Computed values

We ran PBEsol on the band of the torsion of OH bonded to Hf (one mode per cell) at the reacting site before the step Hf-O-H* + SiCl4 → Hf-O-SiCl3* + HCl (earlier: HfCl4 binds at O-H and loses Cl as HCl, then H2O replaces the grafted group's Cl with OH, releasing HCl (three times)) on alpha-cristobalite SiO$_2$ (101) surface carrying 4.9 × 10¹⁴ single silanols/cm² (cell area 1.6 nm²) (remark: such values missed their lab check in r2SCAN+rVV10; less sure, as it couples to atoms that were held) and found that its harmonic vibrational frequency is 419 cm-1.

We ran r²SCAN+rVV10 on the band of the antisymmetric Si-H stretch of SiH3 bonded to Si (4 modes per cell) at the reacting site after the step Si2H6(g) → SiH3* + SiH3* (at the two atoms of one dimer (bare Si and bare Si)) on otherwise hydrogen-saturated 2×1 silicon (001) surface (cell area 2.4 nm²) (remark: the product may have lower forms) and found that its intensity-weighted mean harmonic frequency is 2210 cm-1, its anharmonic frequency (Morse estimate) is 2133 cm-1 and its harmonic wavenumber after deuteration (H → D) is 1597 cm-1.